{"compound": "lithium hexafluoroarsenate", "space_group": "P4₂/m", "system": "(112) surface", "method": "r2SCAN+rVV10", "specific surface energy [J/m²]": 0.23}
{"compound": "α-ThSi2-type calcium disilicide", "system": "(101) surface", "method": "r2SCAN", "specific surface energy [J/m²]": 0.77}
{"compound": "mercury cadmium chloride (Hg₂Cd₃Cl₁₀)", "space_group": "R-3m", "system": "(0001) surface", "method": "r2SCAN+rVV10", "specific surface energy [J/m²]": 0.10}
{"compound": "2H-SiC", "space_group": "P63mc", "system": "(11-20) surface", "method": "r2SCAN+rVV10", "specific surface energy [J/m²]": 3.08, "expt.": "SiC (hexagonal, P63mc): mean surface energy 3 J/m²"}
{"compound": "lead diselenide", "space_group": "I4/mcm", "system": "(112) surface", "method": "r2SCAN+rVV10", "specific surface energy [J/m²]": 0.39}
{"compound": "cobalt disulfide", "space_group": "P-3m1", "system": "(0001) surface, NM calculation", "method": "PBE", "specific surface energy [J/m²]": 0.16}
{"compound": "Ti-V-Tc compound TiVTc₂", "space_group": "Fm-3m", "system": "(110) surface", "method": "r2SCAN+rVV10", "specific surface energy [J/m²]": 3.23}
{"compound": "Be₄GaAsTe₄", "space_group": "Imm2", "system": "(010) surface, alternative termination", "method": "r2SCAN+rVV10", "specific surface energy [J/m²]": 0.61}
{"compound": "ZrCu2Zn", "space_group": "Fm-3m", "system": "(110) surface", "method": "r2SCAN+rVV10", "specific surface energy [J/m²]": 2.07}
{"compound": "LuSeF", "space_group": "Cmcm", "system": "(010) surface", "method": "r2SCAN+rVV10", "specific surface energy [J/m²]": 0.53}
{"compound": "NbAu2", "space_group": "P6/mmm", "system": "(0001) surface", "method": "r2SCAN", "specific surface energy [J/m²]": 1.63}
{"compound": "Ba-Rh-In compound Ba₂Rh₃In", "space_group": "Cm", "system": "(101) surface", "method": "r2SCAN", "specific surface energy [J/m²]": 0.39}
{"compound": "BaPd2As2", "space_group": "I4/mmm", "system": "(112) surface", "method": "r2SCAN", "specific surface energy [J/m²]": 0.75}
{"compound": "zirconium beryllium silicide (ZrBeSi)", "space_group": "P6₃/mmc", "system": "(0001) surface", "method": "r2SCAN+rVV10", "specific surface energy [J/m²]": 2.98}
{"compound": "YPd2P2", "space_group": "I4/mmm", "system": "(001) surface", "method": "r2SCAN+rVV10", "specific surface energy [J/m²]": 1.21}
{"compound": "praseodymium nickel mercury hydride (PrNiHgH₂)", "space_group": "P6₃/mmc", "system": "(10-11) surface, NM calculation", "method": "r2SCAN", "specific surface energy [J/m²]": 1.05}
{"compound": "beta-magnesium sulfate", "system": "(021) surface", "method": "r2SCAN", "specific surface energy [J/m²]": 0.58}
{"compound": "samarium palladium arsenide (SmPdAs)", "space_group": "P6₃mc", "system": "(10-12) surface", "method": "r2SCAN", "specific surface energy [J/m²]": 1.07}
{"compound": "lithium barium lanthanum germanide (Li₂BaLaGe₃)", "space_group": "Cmcm", "system": "(001) surface", "method": "PBE", "remark": "perhaps lowered by a distortion", "specific surface energy [J/m²]": 0.72}
{"compound": "Cs-Pt compound CsPt₃", "space_group": "P6₃/mmc", "system": "(0001) surface", "method": "PBE", "specific surface energy [J/m²]": 0.23}
{"compound": "Zr-Ir-Al compound ZrIr₅Al₂", "space_group": "P4/mmm", "system": "(113) surface", "method": "r2SCAN", "specific surface energy [J/m²]": 2.67}
{"compound": "lanthanum copper sulfide (LaCuS₂)", "space_group": "P2₁/c", "system": "(001) surface", "method": "r2SCAN+rVV10", "specific surface energy [J/m²]": 0.79}
{"compound": "ZrNiH", "space_group": "Cmcm", "system": "(010) surface, no spin", "method": "r2SCAN", "specific surface energy [J/m²]": 1.69}
{"compound": "dysprosium beryllium silicide (DyBeSi)", "space_group": "P6₃/mmc", "system": "(10-11) surface", "method": "r2SCAN", "specific surface energy [J/m²]": 1.79}